Formula & Space group & Case & Theory & Remark & Hole mass (harmonic mean over directions) [m_e] \\
\hline
ruthenium tetroxide & #15 & pressure: 3 GPa & SCAN & doubtful & 2.268 \\
Cu$_2$C$_2$N$_2$TeSe & #156 & - & r2SCAN & - & 0.450 \\